Within BEEF-vdW, beta-Pt$_{2}$Si (remark: doubtful) is found to have a D(E) averaged from about 0.4 eV below to about 0.4 eV above E$_{F}$ of 0.243 states/eV per atom.